We ran HSE06 on Rb2IBrF2 (space group Cmcm) and found that its energy of mixing from RbIF and RbBrF in the I4/mmm structure is -18.63 meV/atom.

We ran AM05 on a Nb(V) center (site 3 of 3) in barium vanadium oxide Ba₂V₃O₉ (space group P2₁, #4) (1 in 6) (remark: doubtful) and found that its calculated widest gap near the Fermi level is 2.261 eV.

When a neutral He interstitial in Ta4NbMo3 (space group Pmmm) (32-atom cell) is calculated with r2SCAN, the density of states within about 0.4 eV of the Fermi level is 0.825 states/eV per atom.

We ran PET-OMAD-S (machine-learned potential) on the Sr-Pt-Au-Al compound SrPtAuAl₅ (space group Imm2, #44) (remark: without LO-TO splitting) and found that its highest zone-center phonon is 429 cm⁻¹.

When the (010) facet of Pt-Ni-Cu-Al compound PtNiCu₂Al₆ (space group Cm, #8) (6.2 Å film) is calculated with PBEsol, the density of states within about 0.2 eV of the Fermi level is 0.417 states/eV per atom.

We ran BEEF-vdW on Pb substituting for Ge (site 2 of 3) in Ca2Pt3NiGe4 (space group C222) (1 in 12) (remark: doubtful: it includes the strain energy of another functional's geometry) and found that its substitution energy is 1.0 eV.

When a neutral Va(Ba) center (site 1 of 2) in lithium barium ruthenium oxide LiBa₃Ru₂O₉ (space group P-3m1, #164) (30-atom cell, from the pure elements) is calculated with r2SCAN+rVV10, the formation energy is 8.3 eV.

When a Zr(Ti) center in Ti-W compound TiW₂ (space group Fd-3m, #227) (1 in 8) is calculated with MACE-MPA-0 (machine-learned potential), the substitution energy is -0.6 eV.

When the zirconium titanium nitride ZrTi₂N (space group Cmmm, #65) is calculated with r2SCAN, the lattice constant a is 4.664 Å, the lattice constant b is 8.495 Å and the lattice constant c is 3.057 Å.

We ran PBEsol+DMFT on Ru4FeGa5 (space group P4/mmm) and found that its largest lasting moment of a d shell in the paramagnet is 1.224 μB, its largest instantaneous moment of a d shell is 2.045 μB and its mass enhancement of the quasiparticles is 1.726.

When the (10-10) facet of Hf-Pd-Ni-Al compound Hf₃PdNi₂Al₃ (space group P-62m, #189) (18.0 Å film) is calculated with PBEsol, the surface energy is 2.4 J/m².

We ran r2SCAN on a neutral Laᵢ center in lanthanum tin oxide La₆SnO₁₂ (space group R-3, #148) (38-atom cell) and found that its density of states within about 0.4 eV of the Fermi level is 0.749 states/eV per atom.